Calculated properties

r2SCAN+rVV10 gives the reaction O-H* + GeI4 → O-GeI3* + HI (first ligand exchange) on hydroxylated monoclinic HfO$_{2}$ ($\bar{1}$11) with terminal and bridging OH densities of 2.3 and 2.3 nm⁻² respectively (calculated in a cell of 1.31 square nanometers) a new Ge-O bond length in the product of 1.71 Å.